Calculations on BaIrGa₂ (space group P6₃/mmc) with PBEsol yield a density of states N(E) averaged over approximately E_F ± 0.4 eV of 0.703 states/eV per atom.